First-principles data

At the HSE06 level, an O vacancy near the interface of HfO2/SiO2 on Si(001) (2.6 Å into the amorphous SiO2 from interface 4, the lower (001) face of Si against SiO2, at a site bonded to 2 Si) (remark: one site in one model; one charge is only metastable; not converged with the cell's size; this method missed its lab check) shows a vertical CTL (+2 → +1) referenced to the Si VBM of 1.22 eV, a relaxation energy after the vertical transition from charge +2 to +1 of 1.76 eV and a ΔQ (+2/+1) of 3.6 amu^½ Å.

According to HSE06, a Si dangling bond (backed by three Si, a centre of the Pb family) near the interface of SiO2:N on Si(110) (0.8 Å into the Si from interface 1) (remark: one site in one model; this method failed its lab check) has a vertical CTL (+1 → 0) referenced to the Si VBM of 0.34 eV, a relaxation energy after the vertical transition from charge +1 to 0 of 0.24 eV, a vertical CTL (0 → +1) referenced to the Si VBM of -0.11 eV, a relaxation energy after the vertical transition from charge 0 to +1 of 0.21 eV and a ΔQ (+1/0) of 2.3 amu^½ Å.